gaseous tin tetraiodide (SnI4), Sn atom (bonded to 4 I), in the isolated-molecule limit by r2SCAN on r2SCAN+rVV10 geometries → ground-state q_Bader(Sn) 1.27 e, final-state partial charge on Sn from Bader analysis, including the charge of the core hole 1.16 e
NbPdSi (niobium palladium silicide) (space group Pnma, no. 62), r2SCAN-relaxed structure, b < a < c by r2SCAN + Boltzmann transport with a constant mean free path (remark: not checked against measurements) → transverse orbital magnetoresistance ratio averaged over three axes for field times mean free path of 100 T nm 2.5 %, transverse orbital magnetoresistance ratio averaged over three axes for field times mean free path of 1000 T nm 65 %, orbital contribution to the longitudinal magnetoresistance at Bλ = 100 T nm, averaged over x, y and z 1.6 %, orbital contribution to the longitudinal magnetoresistance at Bλ = 1000 T nm, averaged over x, y and z 29 %